InGaZnO$_4$ (amorphous, low density, 4.75 g/cm³), O atom (bonded to 2 In and 1 Zn; 3.05 Å from the defect) at interstitial H (charge +1; as a hydroxyl; nearest metals Zn at 2.3 Å, Zn at 2.4 Å, In at 2.6 Å, Zn at 2.7 Å and Ga at 2.9 Å)
functional: HSE06 on r²SCAN geometries
remark: such values missed their lab check; a learned potential made the glass
¹⁷O quadrupolar coupling constant C_Q: 5.47 MHz